Computed values

crystal, system, method, remark, impurity segregation energy with respect to the substitutional position in bulk W (negative = attractive) [eV]
aluminum at the [1-10] tilt Σ3 (112) symmetric coincidence-site-lattice grain boundary in BCC W, "replacing the most tightly squeezed tungsten atom, one solute atom for every 0.74 nm²", r2SCAN, this method missed its lab check, 0.11